Simulation summary

Task: estimate the HISS result for Ga-site W near the a-HfO2/a-InGa3Zn2O8 interface (5.8 Å into the amorphous InGa3Zn2O8 from interface 1) (remark: one site in one model; shallow levels aren't counted; includes a wider rearrangement of the stack).
Answer: energetically favored charge state with the Fermi level at the top of the valence band of amorphous InGa3Zn2O8 3 e and q(EF = E_CBM), a-InGa3Zn2O8 2 e

Task: estimate the HISS result for substitutional Sn on an Ga site with added H near the amorphous Al2O3/amorphous InGa3Zn2O8 interface (0.7 Å into the amorphous InGa3Zn2O8 from interface 1) (remark: one site in one model; shallow levels aren't counted).
Answer: energetically favored charge state with the Fermi level at the top of the valence band of amorphous InGa3Zn2O8 2 e and q(EF = E_CBM), a-InGa3Zn2O8 0.00 e